DFT results

With DFT-r2SCAN, we obtain for the Tl2MgNiAl10F36 (11-20) surface in P3m1 an E_surf of 0.83 J/m².

With DFT-r2SCAN, we obtain for Ta9MnFe10Sb10 in Pmm2 (remark: the magnetic order is undecided) a magnetic moment of 0.07 Bohr magnetons per atom.

With r²SCANh, we obtain for Mg2Ti3O8 in P63mc a V/N of 10.8 A^3/atom.

With r²SCAN+rVV10, we obtain for KNaSb2Se4 in P1 a theoretical Eg of 1.31 eV.

With DFT-HSE06, we obtain for BiNOF6 in R3 a theoretical lowest direct bandgap of 4.67 eV.

With DFT-r2SCAN, we obtain for the Cs6TlGaSb4 (101) surface in P21/m an E_surf of 0.11 J/m².

With DFT-r2SCAN, we obtain for La6Ga24Sb29 in P-3m1 a theoretical Eg of 0.00 eV.

With DFT-r2SCAN, we obtain for Zn2AlTaN4 in I-42m (temperature: 300) a c-axis lattice thermal conductivity at 300 K from the Boltzmann transport equation with r2SCAN of 42.77 W/(m·K).

Calculations on InGa3As4 in P-43m with r²SCAN+rVV10 yield a V/N of 23.9 A^3/atom.

With DFT-HSE06, we obtain for CsPbCu4Br7 in F-43m a theoretical Eg of 3.15 eV.

Calculations on Sc11Rh4Al9 in Cmmm with DFT-r2SCAN yield a magnetic moment of 0.00 Bohr magnetons per atom.

Calculations on Ca2Cu in Pnma with r²SCAN+rVV10 yield a shear modulus of 12 GPa and a Young's modulus E of 32 GPa.

Calculations on RbLuZnF6 in Pnma with PBE0 yield a static dielectric constant κ of 8.8.

With r²SCAN+rVV10, we obtain for the WTe (13-40) surface in P63/m an E_surf of 0.19 J/m².

Calculations on Ti2NbO6 in C2/m with Meep, on r²SCAN+U yield a polarization extinction ratio (PER) of the wire grid at 248 nm of 30.1 dB and a transmission of the wire grid at 248 nm of 45 %.

With Boltzmann equation in PET-OMat, on a structure that the potential relaxed and DFT didn't, we obtain for NiAlO2 in R-3m (temperature: 300) a Tr(κL)/3 at 300 K (BTE, ML interatomic potential) of 31.42 W/(m·K), a lattice thermal conductivity along the most conductive direction at 300 K from the Boltzmann transport equation with a machine-learned potential of 38.35 W/(m·K), a LTC in the most thermally resistive direction at 300 K from the phonon Boltzmann equation with MLIP force constants of 27.96 W/(m·K), a κL anisotropy (max/min) at 300 K from the phonon BTE with an ML potential of 1.37, an average lattice thermal conductivity without isotope scattering at 300 K from the Boltzmann transport equation with a machine-learned interatomic potential of 32.11 W/(m·K) and an average phonon linewidth-to-frequency ratio at 300 K from the Boltzmann transport equation with a machine-learned interatomic potential of 5.45 %.